Simulation summary

Q: What does r2SCAN+rVV10 give for adsorbed NH₂ on the hydroxylated (001) surface of monoclinic ZrO₂, with 7.5 bridging OH groups per nm² (associative (non-dissociative) adsorption at 0.93 nm⁻²)?
A: The shortest bond from adsorbate N to surface Zr is 2.31 angstrom, the shortest donor-H-to-acceptor distance in N-H···O hydrogen bonds from the adsorbate is 2.28 angstrom and the largest change in d(N–H) from the free to the adsorbed molecule is -0.008 angstrom.